| Crystal | Symmetry | System | Functional | Remark | Theoretical minimum direct band gap [eV] | experimental value |
|---|---|---|---|---|---|---|
| Al2GaInO6 | Cm, #8 | - | PBE+D4 | - | 3.080 | - |
| ZnSiN2 | R3m, #160 | - | HSE03 | - | 1.596 | - |
| CaBaHfZrO6 | Pm | +3% uniaxial strain along [100], other dimensions held | HSE06@PBE | - | 5.553 | - |
| AlGa2In3N6 | P3m1, #156 | - | HSE06 | - | 1.211 | - |
| AlGa3P3As | Cm, #8 | - | HSE06@PBE | - | 2.101 | - |
| AsNbO4 | Cmcm | on the lattice of AsVO4 | PBE | - | 0.546 | - |
| SnF2 | P4_12_12, #92 | -1% isotropic strain within the (110) plane | PBEsol0 | - | 5.557 | - |
| ZrS2 | P2_1/c, #14 | - | HSE06@PBE | - | 1.920 | - |
| SnSi5C6 | P3m1, #156 | +3% axial strain in the [11-20] direction | LDA | - | 2.455 | - |
| NbInO2Te2 | P2_1, #4 | - | PBEsol | - | 0.522 | - |
| Pt2Zr2Te3Se5 | - | nanosheet | HSE06 | doubtful: the step to a band edge, which was taken from another method's bands, may not hold here | 0.741 | - |
| TiZrBa2O6 | P4/mmm, #123 | +2% axial strain in the [110] direction | B3LYP | - | 3.647 | - |
| Cu2O | Pn-3m, #224 | - | GW (G0W0 from PBEsol) | - | 1.312 | band gap = 2.0 eV (bulk) |
| Ca2NI | R-3m, #166 | -1% axial strain in the [11-20] direction | HSE06@PBE | - | 3.538 | - |
| SC16 AlAs | - | - | PBEsol | - | 0.338 | AlAs (F-43m): smallest direct gap = 3.1 eV (0 K, at zone centre) |
| Pb2Sr2O3S | Fmm2, #42 | - | HSE06@PBE | - | 1.278 | - |